Computed values

Task: estimate the HSE06 hybrid DFT result for Hf3ZrO8 (space group Pm) (remark: doubtful: it includes the strain energy of another functional's geometry).
Answer: mixing enthalpy with respect to Pnma HfO<sub>2</sub> and Pnma ZrO<sub>2</sub> 0.531 meV atom⁻¹